formula & method & remark & E$_a$ from the adsorbed reactant [eV] \\
\hline
the reaction CH3N(CH)CH2* → CH3N(CH)CH* + H* on Al/Ru-terminated RuAl(110) & rev-vdW-DF2 & this method missed its lab check & 0.29 \\